First-principles data

- TiN(111), with a full layer of O in the places of the next N, and H on one O in three, carrying the product of O-H* + Ru(dmbd)(CO)3 → O-Ru(CO)3(dmbd·H)*, reaction Ru(CO)3(dmbd·H)* + H2 → Ru(CO)2(dmbd·H)(H2)* + CO, 0.93 nm² cell: optB88-vdW//r2SCAN+rVV10 (remark: not checked against measurements; includes a rearrangement of the surface) barrier height measured from the adsorbed state 0.64 eV
- W (110), bare, reaction [C2H3O2]* + MoO2(acac)2 → acac* + [C2H3O2]MoO2(acac)* (MoO2(acac)2 = bis(acetylacetonato)dioxomolybdenum) at a full inhibitor layer of acetic acid (bound by AcOH → C2H3O2* + ½ H2; 7.4 per nm²), A = 1.48 nm² per cell: optB88-vdW//r2SCAN+rVV10 (remark: not checked against measurements; a surface atom is drawn up, over an unknown barrier; from a constrained structure, not a true saddle) transition-state energy relative to the separated reactants 5.84 eV, barrier height measured from the adsorbed state 6.85 eV
- Ru (10-10), bare, reaction Ru(EtCp)2 → Ru(EtCp)* + EtCp* (Ru(EtCp)2 = bis(ethylcyclopentadienyl)ruthenium) at a full inhibitor layer of aniline (bound by aniline → C6H6N* + ½ H2; 3.3 per nm²), at a gas pressure of 10 Pa, in a 0.92 nm² simulation cell: transition-state theory on rev-vdW-DF2//r2SCAN+rVV10 (remark: not checked against measurements; crowded by its periodic images; from a constrained structure, not a true saddle; its electronic state is in doubt; r2SCAN+rVV10's magnetism here may be an artefact; the inhibitors move aside, over an unknown barrier; with estimated vibrations) log k (base 10, k in s⁻¹) for the surface reaction from the adsorbed state at 250 °C -39.1
- amorphous HfO2 with 6.7 OH per nm², reaction Hf(NMe2)4 → HfC8H24N4(H)* (in which the surface's O-H bond parts, with what it took from the surface in brackets; Hf(NMe2)4 = tetrakis(dimethylamido)hafnium) at a full inhibitor layer of imidazole (bound by imidazole + OH* → C3H3N2* + H2O; 3.3 per nm²), 1.19 nm² cell, gas at 10 Pa: transition-state theory on optB88-vdW//r2SCAN+rVV10 (remark: not checked against measurements; from a constrained structure, not a true saddle; one patch of a glass that a learned potential made; the product can fall back, so it assumes a further step that takes 1 s; the true top may be higher; with estimated vibrations) log10 of the net turnover frequency in s⁻¹ at 150 °C, neglecting competing reactions 2.2, log10 of the net turnover frequency in s⁻¹ at 250 °C, neglecting competing reactions -1.1, log10 of the net turnover frequency in s⁻¹ at 350 °C, neglecting competing reactions -4.3
- OH-terminated amorphous SiO2 (4.1 OH nm⁻²), reaction O-H* + Ru(EtCp)2 → O-Ru(EtCp)* + EtCpH (Ru(EtCp)2 = bis(ethylcyclopentadienyl)ruthenium) at a full inhibitor layer of butanoic acid (bound by nPrCOOH + OH* → C4H7O2* + H2O; 3.4 per nm²), less one molecule per cell,, at a gas pressure of 10 Pa, in a 1.45 nm² simulation cell: transition-state theory on rev-vdW-DF2//r2SCAN+rVV10 (remark: not checked against measurements; one patch of a glass that a learned potential made; the separated products may be too high; the slab has a lower form; with estimated vibrations) base-10 logarithm of the product desorption rate constant in s⁻¹ at 250 °C 11.0
- bare Cu(111), reaction HfCp(OMe)3 → Hf(C5H5)(OMe)2* + OMe* (HfCp(OMe)3 = (cyclopentadienyl)trimethoxohafnium) at a full inhibitor layer of butanethiol (bound by BuSH → C4H9S* + ½ H2; 6.1 per nm²), less one molecule per cell,, 1.48 nm² cell: rev-vdW-DF2//r2SCAN+rVV10 (remark: not checked against measurements; a product has no bond to the surface, and might desorb; includes a rearrangement of the surface; the inhibitors move aside, over an unknown barrier) reaction energy from the separated reactants to the adsorbed products 1.27 eV